AlIn2PAs2(10-10) surface (P-3m1), 10.0 Å film by r2SCAN+SOC (remark: doubtful: it includes the strain energy of another functional's geometry) → surface energy per unit area 0.58 J/m^2
PdPt2Ge4(11-20) surface (R-3m), 9.9 Å film by r2SCAN+SOC → N(E) within ~0.2 eV of EF 0.400 states/eV per atom
VWN2 (P3m1), neutral W vacancy (site 3 of 3), 48-atom cell, from the pure elements by vdW-DF-C09 (remark: doubtful: it includes the strain energy of another functional's geometry) → energy of formation -0.57 eV
Pb3Mg2S4Se(11-20) surface (R-3m), 8.0 Å film by r2SCAN meta-GGA (remark: doubtful: the cells may differ in a second way, such as a distortion that only some of them made, so their differences needn't come from the stated change) → electron affinity (EA) 3.20 eV
Si8C2Sn5Ge (Amm2) by optB88-vdW (remark: doubtful: it includes the strain energy of another functional's geometry) → formation energy per atom 0.39 eV atom⁻¹
Sr3NiAg (P-1), neutral Ag interstitial, 30-atom cell, from the pure elements by HSE06 hybrid DFT (remark: doubtful: it includes the strain energy of another functional's geometry) → energy of formation 0.21 eV
HfZrNb2Si2 (I4mm), Al substituting for Si (next to 4 Hf, 4 Nb and 1 Zr), 1 in 10 by r2SCAN+SOC → N(E) within ~0.4 eV of EF 0.507 states/eV per atom
Tl2ZrBr6 (R-3) by rev-vdW-DF2 → calculated band gap Eg 2.49 eV